When polar o-HfO2 with 12.5% of the cations replaced by Ce (ε = 0% (biaxial), (111) film, Hf28Ce4O64 SQS supercell, uniform P reversal, oxygen moving across the cation planes via a Pbcm structure) is calculated with LDA (remark: not checked against measurements), the ferroelectric switching barrier is 166.0 meV per formula unit, the energy of the switched state relative to the initial state, with the dopant sites unchanged is -0.3 meV per formula unit and the Ps = ΔP/2 along the c axis is 71.6 μC/cm².

We ran r²SCAN on wz-ZnO with a cation-site Be concentration of 8.33% ((0001) thin film, -1% epitaxial strain, one Zn44Be4O48 SQS supercell, lowest unconstrained path found for ferroelectric switching of 48 f.u.) (remark: not checked against measurements) and found that its ferroelectric switching barrier is 61.3 meV per formula unit.

We ran r²SCAN on Nd-doped polar orthorhombic ZrO2 (Pca2₁) with Nd on 6.25% of cation sites and charge-compensating vacancies on 1.56% of O sites ((001) thin film, in-plane biaxial strain -2%, one Zr30Nd2O63 quasirandom supercell, homogeneous ferroelectric switching with the path passing through the tetragonal polymorph) (remark: not checked against measurements) and found that its ferroelectric switching barrier is 42.3 meV per formula unit, its energy of the switched state relative to the initial state, with the dopant sites unchanged is 33.2 meV per formula unit and its Ps = ΔP/2 along the c axis is 50.4 μC/cm².

We ran LDA on wurtzite ZnO co-doped with Li (8.33% of cation sites) and Al (8.33% of cation sites) (σ = 0, Zn40Li4Al4O48 SQS (one configuration), lowest path found for P reversal of 48 f.u., no constraint on the path) (remark: not checked against measurements) and found that its ferroelectric switching barrier is 49.4 meV per formula unit.

We ran PBEsol on wurtzite AlN co-doped with Ga (16.7% of cation sites) and Gd (16.7% of cation sites) (zero external stress, single Al32Ga8Gd8N48 SQS cell, concerted ferroelectric switching via layered hexagonal geometry) (remark: not checked against measurements) and found that its ferroelectric switching barrier is 245.9 meV per formula unit and its energy of the switched state relative to the initial state, with the dopant sites unchanged is 1.7 meV per formula unit.

We ran HSE06 on r²SCAN+rVV10 geometries on polar orthorhombic (Pca21) HfO2 with Sr on 6.25% of the cation sites and compensating vacancies on 3.12% of the O sites, with the dopants filling adjacent cation planes in turn, normal to the polar phase's c axis (stress-free, Hf30Sr2O62 cell, uniform polarization reversal with oxygen crossing the cation planes, through Pbcm) (remark: not checked against measurements) and found that its ferroelectric switching barrier is 183.6 meV per formula unit.

When polar orthorhombic (Pca21) ZrO2 ((101) film at -1% biaxial strain, uniform polarization reversal through the tetragonal structure) is calculated with PBEsol (remark: not checked against measurements), the ferroelectric switching barrier is 44.9 meV per formula unit and the Ps = ΔP/2 along the c axis is 56.9 μC/cm².

We ran r²SCAN+rVV10 on polar orthorhombic HfO2 whose cation sites are 3.12% Al and 3.12% Y, with 1.56% of the O sites vacant to compensate (stress-free, one SQS (Hf30AlYO63), homogeneous switching, polar layers become spacers and spacers become polar) (remark: not checked against measurements; another path to the same state is lower) and found that its ferroelectric switching barrier is 83.9 meV per formula unit.

When wurtzite ZnO with Na on 25% of the cation sites and In on 25% of the cation sites (stress-free, one quasi-random Zn24Na12In12O48 cell, uniform polarization reversal through the layered hexagonal structure) is calculated with HSE06 on r²SCAN+rVV10 geometries (remark: not checked against measurements; the band's highest image may be no saddle), the ferroelectric switching barrier is 29.9 meV per formula unit.

We ran r²SCAN on La,W-codoped polar orthorhombic ZrO2 (Pca2₁) with 12.5% La and 6.25% W on the cation sites (σ = 0, Zr26La4W2O64 SQS (one configuration), lowest path found for P reversal of 32 f.u., no constraint on the path) (remark: not checked against measurements; the path passes a structure below both polar states; its saddle is one of uniform reversal) and found that its ferroelectric switching barrier is 0.7 meV per formula unit.

We ran LDA on wurtzite AlN with Zr on 6.25% of the cation sites and compensating vacancies on 2.08% of the cation sites ((0001) film at 0% biaxial strain, one quasi-random Al44Zr3N48 cell, lowest unconstrained path found for polarization reversal in 48 formula units) (remark: not checked against measurements) and found that its ferroelectric switching barrier is 81.2 meV per formula unit.

When polar orthorhombic (Pca21) HfO2 with Gd on 6.25% of the cation sites and compensating vacancies on 1.56% of the O sites ((001) film at 0% biaxial strain, one quasi-random Hf30Gd2O63 cell, uniform polarization reversal with oxygen crossing the cation planes, through Pbcm) is calculated with PBEsol (remark: not checked against measurements), the ferroelectric switching barrier is 162.5 meV per formula unit, the energy of the switched state relative to the initial state, with the dopant sites unchanged is 3.4 meV per formula unit and the Ps = ΔP/2 along the c axis is 67.0 μC/cm².

We ran PBEsol on Zn-doped polar orthorhombic ZrO2 (Pca2₁) with Zn on 3.12% of cation sites and charge-compensating vacancies on 1.56% of O sites ((001) thin film, +2% epitaxial strain, one Zr31ZnO63 SQS supercell, lowest unconstrained path found for ferroelectric switching of 32 f.u.) (remark: not checked against measurements; the path passes a structure below both polar states) and found that its ferroelectric switching barrier is 10.7 meV per formula unit.

When Mg,W-codoped polar orthorhombic Hf0.5Zr0.5O2 (Pca2₁) with 6.25% Mg and 6.25% W on the cation sites (stress-free, one SQS (Hf14Zr14Mg2W2O64), homogeneous switching, polar layers become spacers and spacers become polar) is calculated with PBEsol (remark: not checked against measurements; another path to the same state is lower), the ferroelectric switching barrier is 70.8 meV per formula unit.

When polar orthorhombic Hf0.5Zr0.5O2 (space group Pca2_1) with 6.25% of the cations replaced by Sc and 3.12% of the anions replaced by Cl (cell relaxed to zero stress, single Hf15Zr15Sc2O62Cl2 SQS, all units switched together through Pbcm, oxygen penetrating the cation planes) is calculated with PBEsol (remark: not checked against measurements), the ferroelectric switching barrier is 126.4 meV per formula unit, the energy of the switched state relative to the initial state, with the dopant sites unchanged is 2.4 meV per formula unit and the Ps = ΔP/2 along the c axis is 62.9 μC/cm².

When polar orthorhombic (Pca21) ZrO2 with Al on 6.25% of the cation sites and Ta on 6.25% of the cation sites ((001) film at -2% biaxial strain, one quasi-random Zr28Al2Ta2O64 cell, uniform polarization reversal with the polar and spacer layers swapping roles) is calculated with PBEsol (remark: not checked against measurements), the ferroelectric switching barrier is 42.6 meV per formula unit, the energy of the switched state relative to the initial state, with the dopant sites unchanged is 8.9 meV per formula unit and the Ps = ΔP/2 along the c axis is 56.1 μC/cm².

We ran r²SCAN on polar o-ZrO2 with 12.5% of the cations replaced by Ce ((111) thin film, in-plane biaxial strain 0%, one Zr28Ce4O64 quasirandom supercell, homogeneous ferroelectric switching with the path passing through the tetragonal polymorph) (remark: not checked against measurements) and found that its ferroelectric switching barrier is 25.1 meV per formula unit, its energy of the switched state relative to the initial state, with the dopant sites unchanged is 2.9 meV per formula unit and its Ps = ΔP/2 along the c axis is 45.7 μC/cm².

We ran PBEsol on polar o-ZrO2 with 12.5% of the cations replaced by Ti ((111) layer under equibiaxial strain of 0%, one Zr28Ti4O64 special quasi-random cell, domain-wall-free switching with interchange of spacer and polar sublayers) (remark: not checked against measurements) and found that its ferroelectric switching barrier is 34.7 meV per formula unit, its energy of the switched state relative to the initial state, with the dopant sites unchanged is -0.3 meV per formula unit and its Ps = ΔP/2 along the c axis is 52.3 μC/cm².

We ran LDA on wz-ZnS with a cation-site Ca concentration of 33.3% (zero external stress, single Zn32Ca16S48 SQS cell, concerted ferroelectric switching via layered hexagonal geometry) (remark: not checked against measurements) and found that its ferroelectric switching barrier is 149.9 meV per formula unit, its energy of the switched state relative to the initial state, with the dopant sites unchanged is 4.6 meV per formula unit and its Ps = ΔP/2 along the c axis is 53.3 μC/cm².

We ran LDA on wurtzite Al0.75Sc0.25N with Si on 2.08% of the cation sites and C on 2.08% of the anion sites (zero external stress, single Al35Sc12SiCN47 SQS cell, concerted ferroelectric switching via layered hexagonal geometry) (remark: not checked against measurements) and found that its ferroelectric switching barrier is 91.6 meV per formula unit, its energy of the switched state relative to the initial state, with the dopant sites unchanged is 17.6 meV per formula unit and its Ps = ΔP/2 along the c axis is 117.3 μC/cm².

We ran PBEsol on w-Al0.75Sc0.25N with 6.25% Hf and 2.08% compensating vacancies on the cation sublattice ((0001) thin film, in-plane biaxial strain 0%, one Al32Sc12Hf3N48 quasirandom supercell, homogeneous ferroelectric switching along the path through the planar h-BN-like configuration) (remark: not checked against measurements) and found that its ferroelectric switching barrier is 157.3 meV per formula unit, its energy of the switched state relative to the initial state, with the dopant sites unchanged is 8.4 meV per formula unit and its Ps = ΔP/2 along the c axis is 99.3 μC/cm².

We ran HSE06 on r²SCAN+rVV10 geometries on wurtzite AlN co-doped with Ga (12.5% of cation sites) and Y (12.5% of cation sites) (zero external stress, single Al36Ga6Y6N48 SQS cell, concerted ferroelectric switching via layered hexagonal geometry) (remark: not checked against measurements) and found that its ferroelectric switching barrier is 239.9 meV per formula unit.

We ran HSE06 on r²SCAN+rVV10 geometries on Zn-doped polar orthorhombic Hf0.5Zr0.5O2 (Pca2₁) with Zn on 3.12% of cation sites and charge-compensating vacancies on 1.56% of O sites ((001) layer under equibiaxial strain of +2%, one Zr16Hf15ZnO63 special quasi-random cell, domain-wall-free switching with interchange of spacer and polar sublayers) (remark: not checked against measurements; the path passes a structure below both polar states; may be too low, as this method's own top may lie elsewhere) and found that its ferroelectric switching barrier is 10.4 meV per formula unit.

When Ca-doped polar orthorhombic HfO2 (Pca2₁) with Ca on 6.25% of cation sites and charge-compensating vacancies on 3.12% of O sites ((111) thin film, in-plane biaxial strain 0%, one Hf30Ca2O62 quasirandom supercell, homogeneous ferroelectric switching with the path passing through the tetragonal polymorph) is calculated with HSE06 on r²SCAN+rVV10 geometries (remark: not checked against measurements; the tetragonal structure is distorted), the ferroelectric switching barrier is 50.4 meV per formula unit.